TiV8W3 in P3m1 / DFT (r2SCAN) / modulus of elasticity in shear 85.0 GPa / Young's modulus of elasticity 227 GPa / Poisson's ratio (μ) 0.33 / mass density 9.82 g/cc / bulk modulus (K) 225 GPa / universal anisotropic index 0.09
Ca4Zn3Ge in R-3m / DFT (r2SCAN) / modulus of elasticity in shear 23.6 GPa / Young's modulus of elasticity 59.3 GPa / Poisson's ratio (μ) 0.25 / mass density 3.70 g/cc / bulk modulus (K) 40.1 GPa / universal anisotropic index 1.4